Computed values

Formula & Symmetry & Case & Method & Remark & Result \\
\hline
(10-12) hexagonal Hg2Th surface & No. 194 & - & RPBE & on (10−12), N next to Th, H to Hg and Th & dissociative adsorption barrier of gas-phase NH3 (RPBE) 0.15 eV; ΔE‡(NH3* dissociation, RPBE) 0.90 eV; DFT-RPBE transition state energy for dissociative chemisorption of NH3 0.147 eV; RPBE dissociative adsorption energy of NH3 (adjacent fragments) -0.74 eV \\
Ba2MgSn6 & P-3m1 & (20-21) surface & RPBE & on (20−21), N next to Ba, H to Ba and Sn & dissociative adsorption barrier of gas-phase NH3 (RPBE) 1.10 eV; ΔE‡(NH3* dissociation, RPBE) 1.58 eV; DFT-RPBE transition state energy for dissociative chemisorption of NH3 1.095 eV; RPBE dissociative adsorption energy of NH3 (adjacent fragments) 0.43 eV \\
(001) tetragonal ZrY4N5 surface & No. 87 & - & RPBE & on (001), nearest to N and Y & dissociative adsorption barrier of gas-phase NH3 (RPBE) 0.12 eV; ΔE‡(NH3* dissociation, RPBE) 0.53 eV; DFT-RPBE transition state energy for dissociative chemisorption of NH3 0.12 eV; RPBE dissociative adsorption energy of NH3 (adjacent fragments) -0.42 eV \\
V5Ga2C3 & R-3m & (01-12) surface & RPBE & on (01−12), next to V & dissociative adsorption barrier of gas-phase NH3 (RPBE) 0.54 eV; ΔE‡(NH3* dissociation, RPBE) 1.20 eV; DFT-RPBE transition state energy for dissociative chemisorption of NH3 0.538 eV \\
(110) cubic Na15Ge4 surface & No. 220 & - & RPBE & on the first side of (110), N next to Na, H to Ge and Na & dissociative adsorption barrier of gas-phase NH3 (RPBE) 0.54 eV; ΔE‡(NH3* dissociation, RPBE) 1.01 eV; DFT-RPBE transition state energy for dissociative chemisorption of NH3 0.536 eV \\
(001) tetragonal V2TiN surface & No. 129 & - & RPBE & on (001), N next to Ti, H to N and Ti & dissociative adsorption barrier of gas-phase NH3 (RPBE) 0.61 eV; ΔE‡(NH3* dissociation, RPBE) 0.96 eV; DFT-RPBE transition state energy for dissociative chemisorption of NH3 0.608 eV \\
(112) tetragonal Ga4Sr surface & No. 139 & - & RPBE & on (112), N next to Sr, H to Ga and Sr & dissociative adsorption barrier of gas-phase NH3 (RPBE) 1.16 eV; ΔE‡(NH3* dissociation, RPBE) 1.69 eV; DFT-RPBE transition state energy for dissociative chemisorption of NH3 1.156 eV \\
C40 NbSi2 & P6222 & (11-21) surface & RPBE & on (11−21), N next to Nb, H to Nb and Si & dissociative adsorption barrier of gas-phase NH3 (RPBE) 0.26 eV; ΔE‡(NH3* dissociation, RPBE) 1.24 eV; DFT-RPBE transition state energy for dissociative chemisorption of NH3 0.255 eV; RPBE dissociative adsorption energy of NH3 (adjacent fragments) -0.52 eV \\
(010) orthorhombic Au3LaSr2 surface & No. 65 & - & RPBE & on (010), N next to Sr, H to Au and Sr & dissociative adsorption barrier of gas-phase NH3 (RPBE) 0.56 eV; ΔE‡(NH3* dissociation, RPBE) 1.02 eV; DFT-RPBE transition state energy for dissociative chemisorption of NH3 0.557 eV; RPBE dissociative adsorption energy of NH3 (adjacent fragments) -0.78 eV \\
(100) cubic Zr2CuS4 surface & No. 227 & - & RPBE & on the second side of (100), N next to Zr, H to S & dissociative adsorption barrier of gas-phase NH3 (RPBE) 0.64 eV; ΔE‡(NH3* dissociation, RPBE) 1.43 eV; DFT-RPBE transition state energy for dissociative chemisorption of NH3 0.644 eV; RPBE dissociative adsorption energy of NH3 (adjacent fragments) 0.36 eV \\
(010) orthorhombic Ga2Ca2O5 surface & No. 46 & - & RPBE & on (010), with the saddle 0.61 eV below the gas & dissociative adsorption barrier of gas-phase NH3 (RPBE) 0.00 eV \\
(011) orthorhombic Sn4Cu4Dy3 surface & No. 71 & - & RPBE & on (011), N next to Dy, H to Dy and Sn & dissociative adsorption barrier of gas-phase NH3 (RPBE) 0.34 eV; ΔE‡(NH3* dissociation, RPBE) 1.22 eV; DFT-RPBE transition state energy for dissociative chemisorption of NH3 0.342 eV; RPBE dissociative adsorption energy of NH3 (adjacent fragments) -0.11 eV \\
(001) orthorhombic Ce2BaO4 surface & No. 62 & - & RPBE & on (001), N next to Ba, H to Ba and O & dissociative adsorption barrier of gas-phase NH3 (RPBE) 0.11 eV; ΔE‡(NH3* dissociation, RPBE) 0.62 eV; DFT-RPBE transition state energy for dissociative chemisorption of NH3 0.108 eV \\
(0001) trigonal ZrHfO surface & No. 156 & - & RPBE & on the first side of (0001), next to Zr & dissociative adsorption barrier of gas-phase NH3 (RPBE) 0.38 eV; ΔE‡(NH3* dissociation, RPBE) 0.71 eV; DFT-RPBE transition state energy for dissociative chemisorption of NH3 0.375 eV; RPBE dissociative adsorption energy of NH3 (adjacent fragments) -1.76 eV \\
TaNbC2 & R-3m & (10-14) surface & RPBE & on (10−14), N next to Ta, H to C and Ta & dissociative adsorption barrier of gas-phase NH3 (RPBE) 0.71 eV; ΔE‡(NH3* dissociation, RPBE) 1.19 eV; DFT-RPBE transition state energy for dissociative chemisorption of NH3 0.705 eV \\
(011) orthorhombic Sc2Ge3 surface & No. 71 & - & RPBE & on (011), N next to Sc, H to Ge and Sc & dissociative adsorption barrier of gas-phase NH3 (RPBE) 0.50 eV; ΔE‡(NH3* dissociation, RPBE) 1.16 eV; DFT-RPBE transition state energy for dissociative chemisorption of NH3 0.499 eV; RPBE dissociative adsorption energy of NH3 (adjacent fragments) -0.23 eV \\
(10-12) hexagonal CuDySi surface & No. 194 & - & RPBE & on (10−12), N next to Dy, H to Dy and Si & dissociative adsorption barrier of gas-phase NH3 (RPBE) 0.26 eV; ΔE‡(NH3* dissociation, RPBE) 1.03 eV; DFT-RPBE transition state energy for dissociative chemisorption of NH3 0.258 eV \\